Task: estimate the PET-OMat-S (machine-learned potential) result for SrSe in Fm-3m (on the lattice of SrS) (remark: without LO-TO splitting).
Answer: ω_max(Γ) 161 cm⁻¹
In the lab, unstrained SrSe (Fm-3m) shows a zone-centre TO phonon of 141 cm⁻¹.